DFT results

crystal  symmetry  system  experimental value  theory  remark  result
Cs7(CN)Br6  Cm, monoclinic  -  -  hybrid DFT (HSE06)  -  computed bandgap energy 5.72 eV
LiBeGe14Bi  F-43m, cubic  -  -  DFT (r2SCAN)  -  modulus of rigidity 47 GPa; Young modulus 113 GPa
β-SiC  -  (111) slab  SiC (hexagonal, P63mc): mean surface energy 3 J/m²  DFT (r2SCAN)  may be polar  surface energy σ 4.25 J/m²
Co-Ni-Cu compound Co3Ni4Cu  R-3m, rhombohedral  double counting: fixed, bands: r2scan, kelvin: 600  -  r2SCAN+DMFT at 600 K with a fixed double counting  -  smaller of the magnetic-ion shares of the valence and conduction band edge states in DMFT, taken as 0 when no gap exists or a wide band sets it 0.00 %
tin ruthenium selenide (Sn2RuSe6)  C2/m, monoclinic  spin polarization neglected  -  r2SCAN+rVV10  -  formation energy from the elements -0.35 eV/atom
manganese scandium oxide (MnScO3)  Cc, monoclinic  -  MnScO3 (hexagonal, LuMnO3 type, P63cm): density 4.48 g/cm³ (X-ray)  DFT (r2SCAN)  -  crystallographic density D_x 4.52 g/cm3; E_hull (compound itself excluded from the hull) 76 meV atom⁻¹; cohesive energy 6.07 eV/atom
sodium strontium antimonide (NaSrSb)  F-43m, cubic  type: ZrBeSi  -  the RPA on a second structure type (on r2SCAN's orbitals)  -  RPA relative energy of the ZrBeSi-type structure 14 meV atom⁻¹
Pm-U-Sn compound PmUSn3  P-4m2, tetragonal  -  -  DFT (r2SCAN)  -  crystallographic density D_x 8.86 g/cm3; E_hull (compound itself excluded from the hull) 1 meV atom⁻¹; density of states at the Fermi energy 0.72 per eV per atom